We ran r²SCAN on FeGeO3 (P-1) and found that its hole mass in the heaviest direction is 5.08 mₑ, its holes' distance to the next band at their edge is 0.91 eV, its electrons' least distance to the next band, among the states near their edge is 0.08 eV and its holes' least distance to the next band, among the states near their edge is 0.81 eV.
When tetragonal LaTeCl (P4/nmm) is calculated with r2SCAN+rVV10, the hole mass in the heaviest direction is 1.32 mₑ, the holes' distance to the next band at their edge is 0.07 eV, the electrons' least distance to the next band, among the states near their edge is 0.96 eV, the holes' least distance to the next band, among the states near their edge is 0.00 eV, the distance from the electrons' edge to the other spin's is 0.00 eV and the distance from the holes' edge to the other spin's is 0.00 eV.
When monoclinic BeGa₂O₄ (P2₁/m) is calculated with r²SCAN, the hole mass in the heaviest direction is 14.47 mₑ, the holes' distance to the next band at their edge is 0.35 eV, the electrons' least distance to the next band, among the states near their edge is 2.04 eV and the holes' least distance to the next band, among the states near their edge is 0.15 eV.
When Bi2GeO5 (Cmc21) is calculated with r²SCAN, the hole mass in the heaviest direction is 5.90 mₑ, the holes' distance to the next band at their edge is 0.49 eV, the electrons' least distance to the next band, among the states near their edge is 1.10 eV and the holes' least distance to the next band, among the states near their edge is 0.26 eV.